DD-PBE0 on HSE06 geometries predicts that a Ti_{i} center in wurtzite GaN (charge +1, spin 3/2, about C3v symmetry, nucleus: Ti with 6 N at 2.18 to 2.38 Å and 6 Ga at 2.34 to 2.56 Å, part of the defect and with the most spin) (remark: transition-metal guests' couplings missed their lab check; the ground state is unsure; the orbital term is left out, and may be large) has a dipolar hyperfine constant T for ⁴⁷Ti (A∥ = a_iso + 2T) of -0.47 MHz.
LAK on r2SCAN geometries gives an O atom (bonded to 2 In and 2 Zn; 3.23 Å from the defect) at an O vacancy holding two H (charge +2; as one H on metal and a hydroxyl; the missing O was bonded to 2 Ga and 1 Zn; nearest metals Ga at 1.8 Å, Zn at 1.9 Å, Ga at 2.4 Å, In at 2.8 Å and Zn at 3.6 Å) in a-InGaZnO4 cooled at a rate of 270 × 10¹² K/s (remark: such values missed their lab check; a learned potential made the glass; includes a lasting rearrangement of the glass) a ¹⁷O NMR quadrupolar coupling parameter C_Q of -2.25 MHz.
r2SCAN meta-GGA gives Cl diffusing interstitially in Al3Ru2 [I4/mmm] (highest-energy TS for 3D migration, Cl coordination: 4 Al + 2 Ru) a Bader charge on Cl of -1.14 e and a volume of the Cl atom's Bader basin of 14.8 Å^3.
HSE06 on r2SCAN geometries gives an In atom (bonded to 5 O and 1 H; to 5 O without the defect; 2.16 Å from the defect) at an O vacancy holding one H (charge +1; as H on metal; the missing O was bonded to 3 In; nearest metals In at 2.0 Å, In at 2.5 Å, Zn at 2.8 Å, In at 2.9 Å and In at 3.3 Å) in In-Ga-Zn oxide (amorphous, 4:2:3 metal atomic ratio) (remark: such values missed their lab check, which had only other elements; a learned potential made the glass) a ¹¹⁵In quadrupole coupling C_Q (eQV_zz/h) of -356 MHz.
r2SCAN with HSE06 band edges predicts that interstitial Ru in tetragonal BaTiO3 [P4mm] (with the pure elements as reservoirs) (remark: the perfect host is probably unstable at 0 K; a lower state may be missing; not checked against measurements) has a defect formation energy at mid-gap of 3.65 eV and a stable charge state q at midgap E_F of 3 e.
r2SCAN on HSE06 geometries predicts that Al_{Si}–S_{Si} in c-Si (charge 0, spin 1/2, about Cs symmetry, nucleus: Si with 4 Si at 2.35 to 2.36 Å, 3.66 Å from the atom with the most spin) (remark: the isotropic part lacks core polarization) has an isotropic hyperfine constant a(²⁹Si) of -19.8 MHz and an anisotropic ²⁹Si hyperfine constant b (A∥ = a + 2b) of -1.30 MHz.
PBE0-D3(BJ) predicts that the gas-phase reaction GaCl2(OMe) → GaCl2 + OMe (remark: not checked against measurements) has a bond dissociation enthalpy (BDE) at 298 K of 332.4 kJ/mol and a ΔrS(298 K, 1 bar) of 163 J/(mol K).
r2SCAN meta-GGA predicts that an extra Cu atom in amorphous GeSe2 (charge +1, mean over cells) (remark: a learned potential made the glass) has a Cu Bader charge, transition-state configuration of migration of 0.41 e, a total magnetic moment at the transition state of migration of 0 μB, a d_min(Cu–X), X = any atom, migration saddle point of 2.34 angstrom and an E_strain(TS) of the amorphous host, migration of 0.29 eV.
ωB97M-V/C-PCM//B3LYP-D4 gives the aqueous-phase reaction of HF2⁻ and NH4⁺ with the silicon cluster model Si(SiH3)F2-SiH3 that breaks the Si–Si bond (microsolvated by 3 additional H2O, c(preassociated etchant) = 1 mol/L, competing associative path, not the lowest path found) (remark: this method missed its lab check; rough, as a constrained structure stands in for a saddle) an effective activation Gibbs energy at 25 °C (maximum rise above the lowest preceding minimum, reactants included) of 76.2 kJ/mol.
optB88-vdW//rev-vdW-DF2 gives an adlayer of vtms on Cu(111) (0.9 nm² cell, vtms: vinyltrimethylsilane, SiC5H12) (remark: not checked against measurements; at best metastable in rev-vdW-DF2) a coverage-averaged adsorption energy at 3.3/nm², per adsorbate, negative when stable of -0.48 eV.
scalar-relativistic PBE0 predicts that a neutral As atom interacting with a neutral Hf atom in vacuum (lowest potential curve found, separated-atom asymptote set to zero) (remark: not checked against measurements; lacks spin-orbit coupling, which matters here) has a two-body interaction energy at 1.6 Å separation of 11.26 eV, a two-body interaction energy at 1.8 Å separation of 2.026 eV, a two-body interaction energy at 2 Å separation of -1.985 eV and a two-body interaction energy at 2.2 Å separation of -3.279 eV.
r2SCAN+rVV10 predicts that single Mo atom on defective monolayer h-BN (divacancy, free-standing) (adsorbed state, 70-atom supercell of the sheet) has an ε_HOMO relative to E_vac on the atom's side of -4.42 eV and a lowest unoccupied level relative to vacuum on the atom side of -2.91 eV.